PBEsol gives SnCu2LaGe in I4mm, no. 107 a lowest optical phonon at the zone centre (negative if imaginary) of -25.06 cm⁻¹.